Computed values

r2SCAN+rVV10 gives the reaction [C5H9O2]* + MoCl5 → Cl* + [C5H9O2]MoCl4 at a full inhibitor layer of pivalic acid (bound by tBuCOOH + OH* → C5H9O2* + H2O; 2.8 per nm²), less one molecule per cell, on OH-terminated amorphous SiO2 (4.1 OH nm⁻²) (1.45 nm² cell) (remark: an unconfirmed saddle; one patch of a glass that a learned potential made; the slab has a lower form) a transition-state Mo–O distance (reacting atoms) of 2.60 Å, a transition-state Cl–Si distance (reacting atoms) of 3.34 Å, a transition-state Mo–Cl distance (reacting atoms) of 2.33 Å and a transition-state O–Si distance (reacting atoms) of 1.69 Å.
r2SCAN+rVV10 gives the reaction Mo(CO)6 → Mo(CO)5* + CO at a full inhibitor layer of 1,2,4-triazole (bound by triazole + OH* → C2H2N3* + H2O; 2.7 per nm²) on amorphous Al2O3 with 7.2 OH per nm² (1.11 nm² cell) (remark: one patch of a glass that a learned potential made; the slab has a lower form) a transition-state Mo–O distance (reacting atoms) of 2.75 Å and a transition-state Mo–C distance (reacting atoms) of 2.74 Å.